Simulation summary

r2SCAN predicts that Cs2SrCdCl6 (cesium strontium cadmium chloride) [Fm-3m] ((110) plane strained biaxially by +0.8%) has an average volume per atom of 32.7 Å^3/atom.
PET-OMAD-S (machine-learned potential) gives Na2MgTiTe4 [P2/m] (remark: without LO-TO splitting) a highest-frequency Γ mode without LO–TO splitting of 235 1/cm.
LAK predicts that AuIrO2 [P63/mmc] has an E_form of -0.62 eV atom⁻¹.
r2SCAN gives ZrTi2PdO (zirconium titanium palladium oxide) [I4/mcm] a basal-plane ρ_e-ph at room temperature of 67.14 micro-ohm cm, a c-axis electron-phonon resistivity at room temperature of 60.70 micro-ohm cm, an electron-phonon coupling constant λ of 0.582 and a mean free path l_e of conduction electrons at room temperature of 2.560 nm.
HSE06 predicts that ordered Rb0.5Li0.5HCl2 [I422] has a computed E_g (direct) of 6.027 eV.
r2SCAN predicts that Cs2FeCdC6N6 [Fm-3m] has an average volume per atom of 19.3 Å^3/atom.
r2SCAN predicts that ScAl5N6 (scandium aluminum nitride) [P31m] has a C33 of 306.6 GPa, a C44 of 111.9 GPa, a Poisson's ratio (Voigt–Reuss–Hill average) of 0.271, a polycrystalline longitudinal elastic wave velocity v_l of 10.14 km s⁻¹, a S-wave velocity of the polycrystalline material of 5.688 km s⁻¹ and a θ_D from elastic constants of 848.0 K.
SevenNet-l3i5 (machine-learned potential) predicts that Sr2Mn2OSe2F2 [I4/mmm] has an average volume per atom of 19.0 Å^3/atom.
PET-OMat-S (machine-learned potential) predicts that NbPdZn2 [P4/mmm] has a C44 of 92.78 GPa, a Poisson's ratio (Voigt–Reuss–Hill average) of 0.357, a polycrystalline longitudinal elastic wave velocity v_l of 4.706 km s⁻¹, a S-wave velocity of the polycrystalline material of 2.221 km s⁻¹ and a θ_D from elastic constants of 299.1 K.
LDA gives CdSnO2 (cadmium tin oxide) [I-42d] a DOS within ~0.2 eV of E_F of 0.164 states/eV per atom.
PBEsol gives the Nb-W-Al compound Nb2W3Al [R-3m] (at the lattice parameters of Nb2V3Al) a resistivity ρ at 300 K of 13.4 micro-ohm cm.
SevenNet-l3i5 (machine-learned potential) gives BaPdGe3 [I4mm] (-3% uniaxial strain along [110], other dimensions held) (remark: without LO-TO splitting) a highest-frequency Γ mode without LO–TO splitting of 189 1/cm.
PET-OMat-S (machine-learned potential) predicts that BaSi2 [P4332] (-1.2% biaxial strain in the (001) plane) has an elastic strain energy of 1.518 meV/atom and a mean in-plane normal stress in the tension-positive convention of -0.833 GPa.
PET-OMAD-S (machine-learned potential) gives TlCu3S2 (thallium copper sulfide) [P-3m1] a Voigt–Reuss–Hill shear modulus of 9.72 GPa, an E_VRH of 25.03 GPa, a C11 of 53.16 GPa, a C12 of 21.25 GPa, a C13 of 20.40 GPa and a C33 of 14.82 GPa.
PBEsol gives Lu4N2O3 [C2/m] a wavenumber of the lowest-lying optical phonon at the Brillouin zone centre (negative if imaginary) of 70.94 1/cm, a ⟨ε_∞⟩ of 5.663 and a n_∞ (orientational average) of 2.380.
optB88-vdW predicts that Ca2Pd3Si [R-3m] (+1% biaxial strain in the (11-20) plane) has a computed band-gap energy of 0.00 eV.
HISS predicts that the V-Pt compound V2Pt [Fmmm] has a wavenumber of the lowest-lying optical phonon at the Brillouin zone centre (negative if imaginary) of 126.6 1/cm.
PBEsol gives ordered Na0.75Li0.25HS [P1] a wavenumber of the lowest-lying optical phonon at the Brillouin zone centre (negative if imaginary) of 64.45 1/cm, a ⟨ε_∞⟩ of 2.812 and a n_∞ (orientational average) of 1.677.
r2SCAN predicts that ordered ZnSiP1.5Sb0.5 [C2] (at the lattice parameters of Cd2Si2P3Sb) (remark: doubtful) has a ⟨ε_∞⟩ of 11.34 and a n_∞ (orientational average) of 3.368.
WC predicts that Ge2C [I-4m2] has a DOS within ~0.2 eV of E_F of 0.050 states/eV per atom.
LDA predicts that GaAl2N3 (gallium aluminum nitride) [I-4m2] (under biaxial strain of -3% in the (001) plane, other dimensions fixed) has a conduction-band effective mass of 0.37 m_e.
HSE06 predicts that Ni2GaSi (nickel gallium silicide) [P4/mmm] has a DOS within ~0.2 eV of E_F of 0.175 states/eV per atom and a ⟨v_F⟩ of 10.52 10⁵ m/s.
GFN1-xTB (tight binding) gives Ge5C3 [Cm] an average volume per atom of 15.5 Å^3/atom.
PBEsol gives V2MoSi (vanadium molybdenum silicide) [Ama2] a wavenumber of the lowest-lying optical phonon at the Brillouin zone centre (negative if imaginary) of 189.8 1/cm.
r2SCAN gives Ca3ZnO4 (calcium zinc oxide) [Cmmm] (uniaxial strain ε = -2.4% along [001]) a d_max from Zn to its first coordination shell of 2.435 Å and an average transverse strain of 0.901 %.
HSE06+BSE predicts that BaSr2O3 (barium strontium oxide) [P-3m1] has an index of refraction at 589 nm (excitons included) of 2.046.
PBEsol predicts that BaMg2O3 (barium magnesium oxide) [Immm] ((100) plane strained biaxially by -0.8%) has a wavenumber of the lowest-lying optical phonon at the Brillouin zone centre (negative if imaginary) of 106.6 1/cm, an isotropic average of the lattice thermal conductivity tensor at room temperature of 9.380 W/m-K and a directionally averaged lattice thermal conductivity at room temperature without isotope scattering of 9.569 W/m-K.
PET-OMat-S (machine-learned potential) gives the Ta-Ni-Ga compound TaNiGa [F-43m] ((001) plane strained biaxially by -2%) an elastic strain energy of 12.07 meV/atom and a mean in-plane normal stress in the tension-positive convention of -6.306 GPa.
r2SCAN gives roquesite (CuInS2) a computed E_g (direct) of 0.386 eV. In experiments on CuInS2 (I-42d), the band gap is 1.53 eV (chalcopyrite, 300 K).
PET-OMAD-S (machine-learned potential) predicts that Hf2NbGa [P4/mmm] has an average volume per atom of 18.7 Å^3/atom.
LAK predicts that InGeTe [R-3m] has a computed band-gap energy of 0.00 eV.
WC predicts that ordered Cs0.5Rb0.5NaS [P4mm] has a θ_D from elastic constants of 212.9 K.